Calculated properties

DFT-PBE predicts that a (100) film of NbMo (about 8 Å thick, with W for the outermost Mo) (remark: doubtful) has a density of states within about 0.2 eV of the Fermi energy of 1.124 states/eV per atom.
DFT-PBEsol gives NiZnAl4 (space group I422) a density of states within about 0.2 eV of the Fermi energy of 0.356 states/eV per atom.